Computed values

ML Sb2Te3 on a Pt(110) electrode was studied in r2SCAN+rVV10 with HSE06 band edges (remark: the sheet didn't stay whole; this method failed a lab check: a barrier's change between two contacts, against spectra), where its Schottky barrier height for electrons equals -0.0715 eV and its Schottky barrier height for holes equals 0.805 eV. Mo2N(101) on InF3(01-12) was studied in r2SCAN+rVV10 with HSE06 band edges (remark: this method failed a lab check: a barrier's change between two metals on one substrate), where its Schottky barrier height for electrons equals 0.707 eV and its Schottky barrier height for holes equals 5.73 eV. Hf(0001) on CdF2(111) was studied in r2SCAN+rVV10 with HSE06 band edges (remark: this method failed a lab check: a barrier's change between two metals on one substrate), where its Schottky barrier height for electrons equals 0.198 eV and its Schottky barrier height for holes equals 5.03 eV. Within r2SCAN+rVV10 with HSE06 band edges, Pm-3m LuMg(100) on Fm-3m CaS(100) (remark: this method failed a lab check: a barrier's change between two metals on one substrate) is found to have a Schottky barrier height for electrons of 0.299 eV and a Schottky barrier height for holes of 3.10 eV. Within r2SCAN+rVV10 with HSE06 band edges, V(110) bonded to Ca-terminated CaZrO3(010) is found to have a Schottky barrier height for electrons of 0.768 eV. Pd(111) on tetragonal ZrO2(101) was studied in r2SCAN+rVV10 with HSE06 band edges (remark: this method failed a lab check: a barrier's change between two metals on one substrate), where its Schottky barrier height for electrons equals 2.50 eV and its Schottky barrier height for holes equals 3.20 eV. Within r2SCAN+rVV10 with HSE06 band edges, V2AlC(0001) on hexagonal Si3N4(0001) (remark: this method failed a lab check: a barrier's change between two metals on one substrate) is found to have a Schottky barrier height for electrons of 3.61 eV and a Schottky barrier height for holes of 2.18 eV. Within r2SCAN+rVV10 with HSE06 band edges, Fm-3m HfN(100) on Fm-3m MgO(100), fit 2 (remark: this method failed a lab check: a barrier's change between two metals on one substrate) is found to have a Schottky barrier height for electrons of 1.67 eV and a Schottky barrier height for holes of 5.02 eV. TiW(110) [bcc (110)] on Li3N(10-10) was studied in r2SCAN+rVV10 with HSE06 band edges (remark: this method failed a lab check: a barrier's change between two metals on one substrate), where its Schottky barrier height for electrons equals 0.115 eV and its Schottky barrier height for holes equals 1.89 eV. Within r2SCAN+rVV10 with HSE06 band edges, Fe(110) on Na2Te(110) (remark: this method failed a lab check: a barrier's change between two metals on one substrate) is found to have a Schottky barrier height for electrons of 0.381 eV and a Schottky barrier height for holes of 2.34 eV. ML ZrNCl on a TaS2 electrode was studied in r2SCAN+rVV10 with HSE06 band edges (remark: this method failed a lab check: a barrier's change between two contacts, against spectra), where its Schottky barrier height for electrons equals 1.49 eV and its Schottky barrier height for holes equals 1.39 eV. Pt/GaAs(001) was studied in r2SCAN with HSE06 band edges (remark: this method failed a lab check: a barrier's change between two contacts on one III–V crystal; this method failed a lab check: a barrier's change between two nitrides or other such compounds on Si or Ge), where its Schottky barrier height for electrons equals 0.856 eV and its Schottky barrier height for holes equals 0.370 eV. Experimentally, Pt on GaAs has a Schottky barrier for electrons of 0.94 eV (300 K, n-type, vacuum-cleaved surface, capacitance-voltage) and a Schottky barrier for holes of 0.48 eV (p-type, vacuum-cleaved surface, capacitance-voltage). Within r2SCAN+rVV10 with HSE06 band edges, ML MoS2 on a TiN(100) electrode (remark: this method failed a lab check: a barrier's change between two contacts, against spectra) is found to have a Schottky barrier height for electrons of 0.134 eV and a Schottky barrier height for holes of 1.94 eV. ML MoS2 on a Ta(111) electrode was studied in r2SCAN+rVV10 with HSE06 band edges (remark: the sheet didn't stay whole; this method failed a lab check: a barrier's change between two contacts, against spectra), where its Schottky barrier height for electrons equals 0.610 eV and its Schottky barrier height for holes equals 1.47 eV. Within r2SCAN+rVV10 with HSE06 band edges, SrNbO3(100) on MgAl2O4(110) (remark: this method failed a lab check: a barrier's change between two metals on one substrate) is found to have a Schottky barrier height for electrons of 2.38 eV and a Schottky barrier height for holes of 4.89 eV. Within r2SCAN+rVV10 with HSE06 band edges, LaPd3(110) on cubic ZnS(110) (remark: this method failed a lab check: a barrier's change between two metals on one substrate) is found to have a Schottky barrier height for electrons of 1.50 eV and a Schottky barrier height for holes of 1.91 eV. Within r2SCAN+rVV10 with HSE06 band edges, Ni(111) on hexagonal GaN(0001)A (remark: this method failed a lab check: a barrier's change between two metals on one substrate) is found to have a Schottky barrier height for electrons of 1.53 eV and a Schottky barrier height for holes of 1.67 eV. In the lab, Ni on GaN shows a Schottky barrier for electrons of 1 eV (approximate value) and a Schottky barrier for holes of 2.4 eV (p-type, chemically cleaned, air-exposed, I-V). Within r2SCAN+rVV10 with HSE06 band edges, P21/m MoTe2(001) on P63mc CdS(10-10) (remark: this method failed a lab check: a barrier's change between two metals on one substrate) is found to have a Schottky barrier height for electrons of 0.492 eV and a Schottky barrier height for holes of 1.70 eV. As measured, the interface of MoTe2 with CdS (wurtzite) has a valence band offset of 0.9 eV (MoTe2's edge is the higher, textured CdS(0001) film on MoTe2(0001), photoemission). Within r2SCAN+rVV10 with HSE06 band edges, ZrW2(110) on AlP(110) (remark: this method failed a lab check: a barrier's change between two metals on one substrate) is found to have a Schottky barrier height for electrons of 0.498 eV and a Schottky barrier height for holes of 1.77 eV. Hf(0001) on HfO2(100) (polar orthorhombic hafnia structure) was studied in r2SCAN+rVV10 with HSE06 band edges, where its Schottky barrier height for electrons equals 1.52 eV. In the lab, Hf on HfO2 shows a Schottky barrier for electrons of 2.15 eV (passive or anodic film on its parent metal, in electrolyte, internal photoemission). Nb(110) bonded to Ca-terminated CaZrO3(010) was studied in r2SCAN+rVV10 with HSE06 band edges, where its Schottky barrier height for electrons equals 1.07 eV. Hf(0001) bonded to LaScO3(100) was studied in r2SCAN+rVV10 with HSE06 band edges, where its Schottky barrier height for electrons equals 1.31 eV. Within r2SCAN+rVV10 with HSE06 band edges, Ni(001) bonded to Y2Si2O7(110) is found to have a Schottky barrier height for electrons of 2.57 eV. Ga/SiGe(110) was studied in r2SCAN with HSE06 band edges, where its Schottky barrier height for electrons equals 0.851 eV and its Schottky barrier height for holes equals 0.184 eV. CoPt(001) on MgO(100) was studied in r2SCAN+rVV10 with HSE06 band edges (remark: this method failed a lab check: a barrier's change between two metals on one substrate), where its Schottky barrier height for electrons equals 4.20 eV and its Schottky barrier height for holes equals 2.50 eV. ML InSe on a Nb2CS2 electrode was studied in r2SCAN+rVV10 with HSE06 band edges (remark: this method failed a lab check: a barrier's change between two contacts, against spectra), where its Schottky barrier height for electrons equals 1.57 eV and its Schottky barrier height for holes equals 0.842 eV. P-6m2 WN(10-10) on Fm-3m CaS(100), fit 2 was studied in r2SCAN+rVV10 with HSE06 band edges (remark: this method failed a lab check: a barrier's change between two metals on one substrate), where its Schottky barrier height for electrons equals 2.96 eV and its Schottky barrier height for holes equals 0.437 eV. Within r2SCAN+rVV10 with HSE06 band edges, Ti(10-10) on BaCl2(101) (remark: this method failed a lab check: a barrier's change between two metals on one substrate) is found to have a Schottky barrier height for electrons of 1.05 eV and a Schottky barrier height for holes of 5.20 eV. monolayer PbI2 on TiS2 was studied in r2SCAN+rVV10 with HSE06 band edges (remark: this method failed a lab check: a barrier's change between two contacts, against spectra), where its Schottky barrier height for electrons equals 1.66 eV and its Schottky barrier height for holes equals 0.926 eV. ML PtSe2 on a Pt(100) electrode was studied in r2SCAN+rVV10 with HSE06 band edges (remark: this method failed a lab check: a barrier's change between two contacts, against spectra), where its Schottky barrier height for electrons equals 1.12 eV and its Schottky barrier height for holes equals 0.619 eV. Within r2SCAN+rVV10 with HSE06 band edges, TiN(001) bonded to quartz-structured SiO2(0001) is found to have a Schottky barrier height for electrons of 0.706 eV. Within r2SCAN+rVV10 with HSE06 band edges, Ti2AlN(0001) on AlN(10-10) (remark: this method failed a lab check: a barrier's change between two metals on one substrate) is found to have a Schottky barrier height for electrons of 2.59 eV and a Schottky barrier height for holes of 3.05 eV.